formula  system  theory  remark  result
F-terminated amorphous Al₂O₃ (7.2 F nm⁻²)  surface Al atom (bonded to F and 3 O; 1.6 Å below the adsorbate-free surface's top heavy atom) beside intact adsorbed AlCl3, adsorbate coverage of 0.90 per nm²  r2SCAN ΔSCF on r2SCAN+rVV10 geometries  its lab check passed, but had no case like this; one small patch, and a learned potential made the glass; the surface is metastable, as it has a lower form; its calibration, in a metal, may not carry over; a bond of the surface opens  core-level Al 2p3/2 binding energy (from the vacuum level of the adsorbate-free surface, calibrated to one measured line) 81.00 eV
AlN(0001) surface with three F atoms per four surface Al atoms  surface Al atom (bonded to 3 N and 2 F; 1.7 Å below the adsorbate-free surface's top heavy atom) beside reacted SiCl4 (split into Cl3Si (on F) and Cl (on Al)), adsorbate coverage of 1.00 per nm²  PBEsol ΔSCF on r2SCAN+rVV10 geometries  its lab check passed, but had no case like this; the slab has an unscreened polarization field; the slab's own field lowers the top's lines by roughly 0.55 eV against the substrate's; its calibration, in a metal, may not carry over; other products may be lower  core-level Al 2p3/2 binding energy (from the vacuum level of the adsorbate-free surface, calibrated to one measured line) 80.71 eV
pristine Al(111)  surface Al atom (bonded to 8 Al, and to O of the adsorbate; level with the adsorbate-free surface's top heavy atom; one of 2 alike) beside the adsorbed product of the step MoO2Cl2 → MoOCl2* + O*, adsorbate coverage of 0.91 per nm²  r2SCAN ΔSCF on r2SCAN+rVV10 geometries  its lab check passed, but had no case like this; the product may have lower forms  core-level Al 2p3/2 binding energy (from the Fermi level, calibrated to one measured line) 73.09 eV; core-level Al 2p3/2 binding-energy shift (relative to the substrate's own line) 0.44 eV; initial-state part of the Al 2p3/2 shift (relative to the substrate's own line) 0.34 eV; final-state (screening) part of the Al 2p3/2 shift (relative to the substrate's own line) 0.10 eV
pristine RuAl(110)  surface Al atom (bonded to 6 Ru and 3 Al, and to S of the adsorbate; 0.1 Å above the adsorbate-free surface's top heavy atom) beside intact adsorbed SOCl2, adsorbate coverage of 1.00 per nm²  PBEsol ΔSCF on r2SCAN+rVV10 geometries  its lab check passed, but had no case like this; partly dissociated, with a bond stretched by over 18%; its calibration, in a metal, may not carry over; at best metastable, as a reacted form is lower  core-level Al 2p3/2 binding energy (from the Fermi level, calibrated to one measured line) 72.09 eV
pristine NiAl(110)  surface Al atom (bonded to 6 Ni and 2 Al, and to N of the adsorbate; 0.2 Å above the adsorbate-free surface's top heavy atom) beside intact adsorbed pyridine, adsorbate coverage of 1.08 per nm²  PBEsol ΔSCF on r2SCAN+rVV10 geometries  its lab check passed, but had no case like this; its calibration, in a metal, may not carry over  core-level Al 2p3/2 binding energy (from the Fermi level, calibrated to one measured line) 72.76 eV